Mg-doped Σ7 (321)[-111] symmetric tilt grain boundary in fcc Ir, 0.83 nm² per solute atom; RPBE (remark: the same calculation in r2SCAN missed its lab check); minimum segregation energy over all sites, relative to a substitutional site in bulk Ir (negative if bound) -0.20 eV
Ti at the coherent interface of Ir(111) with Ru(0001), one solute atom per 0.77 nm², matched at 1:1 surface cells, rotated by 0°, Ru strained by 0.5% and 0.5%; GGA-PBEsol (remark: not checked against measurements; an idealized interface, with no sites tried inside the Ru); minimum segregation energy over all sites, relative to a substitutional site in bulk Ir (negative if bound) 0.14 eV